## HfSe2 on WSe2
r2SCAN+rVV10 with HSE06 band edges results
remark: this method failed a lab check: barrier for holes
valence band offset (WSe2 relative to HfSe2): 0.630 eV

## BaAgP(10-10) [P63/mmc]/ScNiSb(100) [F-43m] interface, lattice match 3
r2SCAN+rVV10 results
ideal work of separation: 1.54 J/m2
shortest distance across the interface: 2.31 Å
interface dipole Δ: -0.341 eV